1. Fe2Sn in Pnma: r²SCAN absolute local spin moment on Fe including SOC 2.79 μB, total spin magnetic moment with spin-orbit coupling 5.30 μB per formula unit